First-principles data

tetragonal Sc₄NiIr₃ (space group I4/mmm), (103)-oriented surface
functional: DFT-r2SCAN
workfunction: 3.4 eV

cubic ordered Mo₃Ge₀.₅Si₀.₅ (space group Pm3̄), (100)-oriented surface, slab: large
functional: DFT-r2SCAN
adsorption energy of H₂O calculated with the r²SCAN functional: -0.85 eV
adsorption energy of NH₃ calculated with the r²SCAN functional: -1.06 eV
adsorption energy of H₂O relative to that of NH₃ at the r²SCAN level: 0.211 eV